| Compound | System | Method | Remark | Activation energy (Ea) relative to the adsorbed reactant state [eV] | Apparent activation barrier, referenced to the gas-phase reactant [eV] |
|---|---|---|---|---|---|
| dissociation of adsorbed Rh(acac)(CO)₂ into Rh(acac)(CO)* and CO* on rhodium(211) bearing a NH precoverage of 7.9 nm⁻² | 1.78 nm² cell, acac: acetylacetonate | optB88-vdW//rev-vdW-DF2 | the same calculation in rev-vdW-DF2 missed its lab check on clean surfaces' barriers; the barrier may be too high, as the path starts above the reactants' lowest state; the layer rearranges into a higher form than its reference, and a lower one may exist | 0.46 | -1.60 |